DFT results

Q: What does rev-vdW-DF2 give for a bilayer of α-In2Se3-type In2Te3, top layer fourfold side down and bottom layer fourfold side up, sliding from AcBbA BcCaB to AcBbA CaAbC stacking (sites labeled bottom to top, uppercase for anions and lowercase for cations) (remark: the same calculation in r2SCAN+rVV10 missed its lab check; a layer's own planes slip at some shifts, so it may keep its form only by symmetry; sensitive to the choice of valence shells)?
A: The width of a shear domain wall in the Frenkel–Kontorova model is 3.10 nm.

Task: estimate the rev-vdW-DF2 result for a bilayer of MoSSe (S-Mo-Se from the bottom) on MoSSe (Se-Mo-S from the bottom) sliding from AbA BcB to AbA CaC stacking (under a vertical pressure of 1 GPa, sites lettered from the bottom, anions in capitals) (remark: the same calculation in r2SCAN+rVV10 missed its lab check; sensitive to the choice of valence shells).
Answer: width of a shear domain wall in the Frenkel–Kontorova model 3.15 nm

Task: estimate the optB86b-vdW result for two WSSe layers sliding from AbA BcB to AbA CaC stacking, the top one Se-W-S and the bottom one S-W-Se from below (ε_biaxial = -4%, registry given bottom first, anions in caps) (remark: the same calculation in r2SCAN+rVV10 missed its lab check; sensitive to the choice of valence shells).
Answer: width of a shear domain wall in the Frenkel–Kontorova model 5.29 nm

Task: estimate the rev-vdW-DF2 result for a parallel bilayer of WSi2N4 sliding from AbBcBbA BcCaCcB to AbBcBbA CaAbAaC stacking (under a vertical pressure of 8 GPa, sites lettered from the bottom, anions in capitals) (remark: the same calculation in r2SCAN+rVV10 missed its lab check).
Answer: width of a shear domain wall in the Frenkel–Kontorova model 4.09 nm

Task: estimate the DFT (LDA) result for a bilayer of GaSe-type GaInSe2 (Se-In-Ga-Se from the bottom) on GaSe-type GaInSe2 (Se-Ga-In-Se from the bottom) sliding from AbbA BccB to AbbA CaaC stacking (sites labeled bottom to top, uppercase for anions and lowercase for cations) (remark: the same calculation in r2SCAN+rVV10 missed its lab check).
Answer: width of a shear domain wall in the Frenkel–Kontorova model 3.84 nm